At the optB88-vdW//rev-vdW-DF2 level, HCl on I-precovered Rh(111) (6.0 I/nm²) (1.01 nm² surface supercell) (remark: the same calculation in rev-vdW-DF2 missed its lab check on clean surfaces; it binds differently on the clean surface) shows a coverage-induced change in adsorption energy from the clean surface (positive if weaker) of -0.11 eV.
According to ωB97X-D3(BJ), the gas-phase reaction SiCl(CH3)3 + Si(OH)(CH3)(OSiH3)2 → Si(CH3)(OSiH3)2(OSi(CH3)3) + HCl (second reactant: a molecular model of a silanol beside a methyl; surface modeled: a low-k organosilicate) has a molar activation entropy from infinitely separated reactants along the singlet reaction path at 1 bar and 298 K of -207.5 J/(mol K) and a ZPE correction to the singlet barrier height measured from the isolated reactants of 6.8 kJ mol⁻¹.
At the optB88-vdW//rev-vdW-DF2 level, the surface reaction *SiO → *O + *Si on the Mo(110) surface already carrying 10.7 oxygen atoms per nm² (1.12 nm² surface supercell) (remark: not checked against measurements; the layer has a lower arrangement that the search missed) shows a reaction energy with each species adsorbed separately of -0.26 eV.
According to HSE06 at r2SCAN's lattice, a native O interstitial in quartz (silicon dioxide) (space group #154) (charge -2, C1 symmetry, local vibrational mode: the only one, mainly a stretch of Si-O, in a phonon gap) (remark: its lab check passed, but had no case like this; may lie within the host's longitudinal optical band) has a harmonic wavenumber for a supercell of 72 lattice sites with single-k-point sampling of 939 cm⁻¹.
At the HSE06 hybrid DFT level, a defect pair of an O vacancy and an O vacancy in cubic scandia (space group #206) (lowest-energy configuration for each charge state) (remark: the supercell may bias an open shell's anisotropy; not checked against measurements) shows a minimum principal component of the elastic dipole tensor, charge state +1, Fermi level at the valence band maximum (positive for expansion) of -2.2 eV, an elastic dipole tensor, middle principal component, q = +1, EF at VBM, positive if the defect expands the lattice of 1.2 eV and a highest principal component of the elastic dipole tensor, P_max (charge state +1, Fermi level at the valence band maximum, positive for expansion of the host) of 3.1 eV.
According to RPBE ΔSCF on r2SCAN+rVV10 geometries, a surface Ir atom (bonded to 9 Ir, and to P of the adsorbate; 0.1 Å above the adsorbate-free surface's top heavy atom) beside intact adsorbed PH3 on pristine Ir(111) (adsorbed at a surface density of 0.98 × 10¹⁴ per cm²) (remark: its lab check passed, but had no case like this; at best metastable, as a reacted form is lower) has a binding energy of the Ir 4f7/2 photoemission line (zero at the Fermi level, calibrated using one measured line) of 60.71 eV and a ΔBE(Ir 4f7/2) vs. the substrate peak of -0.10 eV.
According to ωB97X-D3(BJ), gaseous Si(SH)3⁺ (singlet, cation of: tris(sulfanyl)silicon) has a Si–S distance (center to ligand) of 2.044 Å and a S–Si–S valence angle of 120 degrees.
At the HSE06 hybrid DFT level, P21/c Hf0.5Zr0.5O2 with 12.5% of the cations replaced by Gd and 12.5% by Nb (zero stress, one Hf12Zr12Gd4Nb4O64 special quasirandom structure (SQS)) shows a mean strain-clamped static permittivity, electronic plus ionic of 20.2, a lowest principal clamped static permittivity ε^S of 16.5, an intermediate principal static dielectric constant at constant strain of 20.8 and a largest eigenvalue of the static dielectric tensor at fixed strain of 23.2.
At the optB88-vdW//rev-vdW-DF2 level, the formation of CH2NCH2* and H* from CH3NCH2* on the Mo/N-terminated β-Mo2N(001) slab (remark: the same calculation in rev-vdW-DF2 missed its lab check) shows a reaction barrier measured from the adsorbed reactant of 0.68 eV and a transition-state energy relative to the gas-phase reactant of -1.76 eV.
At the r2SCAN meta-GGA level, an O-vacancy defect near the SiO2–4H-SiC(11-20) interface (2.2 Å into the amorphous SiO2 from interface 2, at a site bonded to 2 Si, Fermi level at the VBM of 4H-SiC, against O2 molecules) (remark: one site in one model; not converged with the cell's size; not checked against measurements) shows a defect formation energy E_f for q = +2 of 7.44 eV.
At the RPBE-D3//r2SCAN+rVV10 level, CH4 on a Ge(100)-(2×1) slab whose dimer atoms each carry one Cl (not dissociated, surface concentration 0.78E14 cm-2) (remark: not checked against measurements) shows an energy of adsorption, negative when adsorption is favorable of -0.11 eV.
At the transition-state theory on HSE06-D3(BJ)//r2SCAN+rVV10 level, Mo(CO)6 adsorbed on a full inhibitor layer of aniline (bound by aniline + OH* → C6H6N* + H2O; 4.5 per nm²), less one molecule per cell, on amorphous Al2O3 with 7.2 OH per nm² (1.11 nm² cell) (remark: not checked against measurements; one patch of a glass that a learned potential made; the slab has a lower form; with estimated vibrations) shows an activation energy of non-dissociative desorption at 250 °C (Arrhenius) of 0.46 eV, a log10(k_des/s⁻¹) for molecular desorption at 150 °C of 10.9, a log10(k_des/s⁻¹) for molecular desorption at 250 °C of 12.0 and a log10(k_des/s⁻¹) for molecular desorption at 350 °C of 12.7.
At the LAK on r2SCAN geometries level, an O atom (bonded to 2 Ga and 1 Zn at 1.84 to 2.06 Å) in amorphous Ga-Zn-O with Ga:Zn = 1:1 (quenched, defect-free, sample ID 2) (remark: such values missed their lab check; a learned potential made the glass) shows an electric quadrupole coupling constant C_Q of the O-17 nucleus of -2.87 MHz.
According to r2SCAN+rVV10, a free-standing (111) film of 5 cation layers cut from monoclinic (P21/c) HfO2 (with 1 × (O replaced by 2 F) on each face per 49 Å² cell) (remark: not checked against measurements) has a surface stress component parallel to the 7.26 Å lattice vector (positive = tensile) of 4.36 N/m, a tension-positive surface stress at right angles to the cell's 7.26 Å side of 2.48 N/m and a shear surface stress along the 7.26 Å cell edge (absolute value) of 0.88 N/m.
According to ωB97M-V//ωB97X-D3(BJ), the gas-phase dissociation ZrCl(OMe)2⁺ → Zr(OMe)2 + Cl⁺ (remark: not checked against measurements; a ground state's spin is unsure; spin-contaminated) has a 0 K dissociation energy of 11.94 eV.
At the r2SCAN meta-GGA level, a defect pair of F on the N site and interstitial F in α-gallium(III) nitride (lowest-energy configuration for each charge state) (remark: not checked against measurements) shows a relaxation volume in charge state +1 with the Fermi level at the valence band maximum of 13.2 Å^3, a V_rel (q = +1, EF = CBM) of 18.9 Å^3, a sensitivity of the defect formation energy to biaxial tensile strain in the (001) plane, charge state +1, electron chemical potential at the VBM of -301 meV/%, a lowest slope of formation energy vs. tensile strain among defect orientations, uniaxial stress along [100], charge +1, Fermi level at the valence band maximum of -139 meV/% and a max ∂E_form/∂ε for [100] uniaxial stress, tension positive, maximum taken over orientations, charge state q = +1, εF = VBM of -81 meV/%.
According to rev-vdW-DF2, the reaction TaNBr3* → TaBr3* + N* on N-terminated ε-TaN(10-11) (remark: this method missed its lab check; the saddle has no imaginary mode on a rigid slab; the barrier may be too low, as DFT didn't follow the whole path) has a reaction barrier measured from the adsorbed reactant of 1.70 eV.
At the rev-vdW-DF2 level, Sb in place of one Co atom in the top plane of the ferromagnetic Co(0001) surface (remark: this method missed its lab check on pure metals) shows an E_f(Sb_Co) vs. SbH3(g) − 3/2 H2(g) and FM solid Co of -2.89 eV and an energy of segregation from the corresponding site 4.0 Å deep to this site (negative if favorable) of -2.25 eV.
According to r2SCAN-D4/SMD//B3LYP-D4 with 12 explicit outer waters, the aqueous equilibrium [Ni(CH2N5)(H2O)5]⁺ + CH2N5⁻ ⇌ [Ni(CH2N5)2(H2O)4] + H2O (ligand, in any protonation state: 5-aminotetrazolate) (remark: the same calculation in ωB97M-V/SMD missed its lab check; the method's mean absolute error on like measurements is 1.9 log units) has a log10 K_assoc at T = 25 °C of 3.4.
At the transition-state theory on HSE06-D3(BJ)//r2SCAN+rVV10 level, the reaction N-H* + Ru(dmpd)2 → N-Ru(dmpd)* + Hdmpd (Ru(dmpd)2 = bis(2,4-dimethylpentadienyl)ruthenium) at a full inhibitor layer of acetylacetone (enol) (bound by Hacac + NH2* → C5H7O2* + NH3; 3.4 per nm²), less one molecule per cell, on a-Si3N4 slab terminated by NH2 (4.3 nm⁻²) and NH (4.3 nm⁻²) (A = 1.16 nm², P = 10 Pa) (remark: not checked against measurements; a higher saddle may lie on the way; its edge-sharing tetrahedra may be unusually reactive; one patch of a glass that a learned potential made; the slab has a lower form; with estimated vibrations) shows a kB T² d ln k/dT for the reaction from the adsorbed state at 250 °C of 2.81 eV, a log10 k_fwd (k_fwd in s⁻¹, adsorbed reactant) at 250 °C of -14.2 and a base-10 logarithm of the reactive sticking coefficient, 250 °C of -27.9.
According to harmonic transition-state theory on optB88-vdW//rev-vdW-DF2, the reaction NH3* + F* → NH2* + HF* on Al/Ir-terminated IrAl(110) (remark: the same calculation in rev-vdW-DF2 missed its lab check on barriers; a lower minimum lies just before the saddle) has a lg(kf/s⁻¹) at 200 °C, site-normalised, unit coverages of 0.7, a lg(kf/s⁻¹) at 300 °C, site-normalised, unit coverages of 2.6 and a lg(kf/s⁻¹) at 400 °C, site-normalised, unit coverages of 3.9.
At the transition-state theory on r2SCAN+rVV10 level, tetrakis(dimethylamido)zirconium adsorbed on a full inhibitor layer of butanethiol (bound by BuSH → C4H9* + S* + ½ H2; 2.7 per nm²), less one molecule per cell, on bare W(110) (1.48 nm² cell) (remark: not checked against measurements; its electronic state is in doubt; with estimated vibrations) shows an activation energy of non-dissociative desorption at 250 °C (Arrhenius) of 1.00 eV, a log10(ν_des / s⁻¹) for desorption of the intact molecule at 250 °C of 19.0, a log10(k_des/s⁻¹) for molecular desorption at 150 °C of 7.1, a log10(k_des/s⁻¹) for molecular desorption at 250 °C of 9.4 and a log10(k_des/s⁻¹) for molecular desorption at 350 °C of 10.9.
According to PBE0-D3(BJ)//ωB97X-D3(BJ), Ni(CO)3(PH3)(g) dissociating to Ni(CO)3(g) and PH3(g) (remark: not checked against measurements) has a BDE(0 K) of 0.98 eV.
At the DFT (PBEsol) level, Bi-doped polar orthorhombic Hf0.5Zr0.5O2 (Pca2₁) with Bi on 18.8% of cation sites and charge-compensating vacancies on 4.69% of O sites (σ = 0, Hf13Zr13Bi6O61 SQS (one configuration), monodomain, direction 1 = longest axis, direction 3 = +P defined from the fluorite structure) (remark: not checked against measurements; the polar phase is strongly distorted) shows a thin-film piezoelectric coefficient d33,f along c, substrate-clamped of -0.45 pm/V.
At the LC-ωPBE-D3(BJ)/SMD//B3LYP-D4 level, the aqueous cleavage of the Si-C bond of Si(CH2SiH3)(OH)2-CH2SiH3 (a cluster model of SiC or SiCO) by HF2⁻ (3 further explicit waters, etchant at 1 mol/L, associative path) (remark: this method missed its lab check) shows an activation free energy at 25 °C (largest rise from the reactants or any earlier minimum) of 167.9 kJ mol⁻¹ and a log10 of the Eyring rate constant per bond (s⁻¹) at 25 °C and 1 M etchant of -16.6.
According to PBEsol + Boltzmann transport, Al-terminated CsCl-type NiAl(100) roughened by 0.25 monolayer of its own atoms on random lattice sites (averaged over 2 independent structures, in-plane cell area 131 Å²) (remark: the same calculation in r2SCAN missed its lab check on pure metals) has a non-specularity 1 − p of electron scattering (0 if specular) of 0.740 and an excess resistivity × film thickness per surface, thick-film limit of 8.49 μΩ cm nm.
At the DD-RSH-CAM level, Bi on In's site in InAl7N8 (space group Cm) (an ordered alloy) (remark: a charge may not be stable) shows a lowest charge state that is stable of -1 e.
According to r2SCAN meta-GGA, the superlattice intrinsic stacking fault (SISF) on (111) in Al3Sc (scandium trialuminide) (space group #221) (1/3[-1-12] shift, stretched by 3% perpendicular to the fault, work against the constant load included) (remark: this method missed its lab check) has a fault energy per unit area of 251 mJ/m².
According to r2SCAN meta-GGA, an O atom (bonded to 2 Ga and 1 Zn; 2.65 Å from the defect) at interstitial H (charge -1; as H on metal; nearest metals Zn at 1.7 Å, Zn at 1.8 Å, Ga at 3.0 Å, Ga at 3.0 Å and Zn at 3.2 Å) in am-InGaZnO4 (remark: not checked against measurements; a learned potential made the glass; usually not the lowest form at this charge; without the cell's charged background, about 0.2 eV higher per unit of positive charge; with the core hole its sign may differ) has an initial-state O 1s core-level shift (CLS) from the mean O binding energy in the defect-free film of 0.21 eV and an initial-state chemical shift of the O 1s XPS binding energy from the same atom's defect-free value of -0.20 eV.
According to B2GP-PLYP-D3(BJ)//ωB97X-D3(BJ), RhCl(CO)3(g) dissociating to RhCl(CO)2(g) and CO(g) (remark: not checked against measurements) has a BDE(0 K) of 1.40 eV.
At the r2SCAN+rVV10//rev-vdW-DF2 level, CH3CCCCH2* dissociation into CH3CC* and CH2C* on the Al/Rh-terminated RhAl(110) surface (remark: the same calculation in rev-vdW-DF2 missed its lab check) shows a reaction barrier measured from the adsorbed reactant of 1.41 eV.
At the DFT (PBEsol) level, randomly distributed Al vacancies in CuAl (space group #12) (concentration 24% on the aluminum sublattice, 12.0 per 100 sites overall) (remark: the lattice partly rebuilt itself on relaxing; a cell changed shape, which a film might not allow; not fully relaxed) shows a closest Al···Al contact of 2.59 Å, a shortest Al–Cu distance of 2.31 Å and a closest Cu···Cu contact of 2.33 Å.